Calculated properties

When solid Fe2(StBu)2(NO)4 (molecular crystal, space group C2/m, 1 formula unit per primitive cell) is calculated with rev-vdW-DF2, the average iron–nitrogen bond length is 1.643 Å, the average iron–sulfur bond length is 2.207 Å, the mean Fe···Fe distance of bridged pairs is 2.629 Å, the shortest intermolecular carbon–hydrogen contact distance is 2.89 Å, the shortest intermolecular d(H···H) is 2.34 Å and the shortest intermolecular oxygen–hydrogen contact distance is 2.74 Å.